Simulation summary

LaAgCdP2 (P3m1) / HSE06 / theoretical bandgap: 1.17 eV
Li1 Na3 O5 W1 (P-1, No. 2) / r²SCAN / shear modulus G: 47 GPa / Young's modulus E: 114 GPa
Co8 Mn1 (I4/mmm, No. 139), (301) surface plane / r²SCAN / surface energy γ: 2.38 J/m^2
Al3 Ga2 Ta2 Zn1 (P-4m2, No. 115), (113) surface plane / r²SCAN / surface energy γ: 1.90 J/m^2
O6 Sc1 Y3 (Ia-3, No. 206), Pd_Sc / the study of a defect (r2SCAN, against HSE06's band edges) / defect formation energy at mid-gap under the most favorable growth conditions: 1.29 eV
MoCrC (P21/c), no spin / r²SCAN / shear modulus G: 140 GPa / Young's modulus E: 363 GPa
Au2BiSb3 (R-3) / r²SCAN / volume: 26.1 Å³ per atom
PdCu5 (Cmmm) / r²SCAN / B_0: 167 GPa
schiavinatoite (NbBO4), (100) surface plane, on: anion / r²SCAN / adsorption energy of atomic hydrogen on a surface anion: -0.02 eV
O7 Sc1 Si2 Y1 (C2, No. 5) / an optimally tuned hybrid with spin-orbit coupling / theoretical bandgap: 8.22 eV
Al1 La18 Mn8 Sb36 (C2, No. 5) / r²SCAN / B_0: 55 GPa
Cr1 O56 P16 Zr7 (P-1, No. 2) / PBEsol (remark: the magnetic order is undecided) / largest atomic magnetic moment: 1.60 μB / μ_0M: 0.02 T / lowest energy among non-FM spin configurations, referenced to FM: 0.0 meV per magnetic atom
Ba2 Ga1 Ni2 (R-3m, No. 166) / r2SCAN+rVV10 (remark: the magnetic order is undecided) / largest atomic magnetic moment: 0.07 μB / μ_0M: 0.08 T / unsigned degree of spin polarisation at E_F: 1 %
Sr3Cu2Ga3 (C2/m) / r²SCAN / B_0: 39 GPa
Mg2 O8 Ru3 (C2/m, No. 12) / r2SCAN+U / ρ: 5.34 g/cc / E_hull (compound itself excluded from the hull): 98 meV atom⁻¹
As2 Sc5 Se1 (Pnma, No. 62) / r2SCAN+rVV10 / ΔH_f: -1.29 eV/atom
cubic KAlO2, (111) surface plane, atoms: as cut / HSE06, as a correction to r2SCAN+rVV10 / ionization energy (HSE06): 6.24 eV / electron affinity χ calculated with HSE06: 1.65 eV
Rh1 S1 Sn1 (P21/c, No. 14), (100) surface plane / r²SCAN / surface energy γ: 1.00 J/m^2
La2 Pt3 Sn5 (Cmc21, No. 36) / r²SCAN / ρ: 10.49 g/cc / E_hull (compound itself excluded from the hull): 30 meV atom⁻¹ / energy of cohesion: 4.99 eV/atom / electronic DOS g(E_F): 0.23 per eV per atom
Ag1 Ga1 Te2 (I-42d, No. 122) / HSE06 / theoretical bandgap: 1.18 eV [measured: band gap 1.32 eV (chalcopyrite, direct)]
Ba5In2O2 (C2/m) / r2SCAN+rVV10 / ρ: 5.13 g/cc / E_hull (compound itself excluded from the hull): 61 meV atom⁻¹ / energy of cohesion: 3.96 eV/atom / electronic DOS g(E_F): 0.42 per eV per atom
CsHf2Sb3O12 (R-3c) / r²SCAN / stabilisation energy of the self-trapped hole relative to the delocalised hole: 1.29 eV / depth of the hole polaron level: 3.07 eV
Al4 Cd1 P4 Se1 (R3m, No. 160) / r²SCAN / theoretical bandgap: 1.87 eV
ZrPtSi (Pnma), (210) surface / the study of adsorption in BEEF-vdW (on RPBE's structures) / BEEF-vdW ensemble spread of the O* binding energy: 0.28 eV / BEEF-vdW uncertainty in the adsorption energy of OOH: 0.35 eV / BEEF-vdW ensemble uncertainty in the adsorption energy difference between O and OOH: 0.26 eV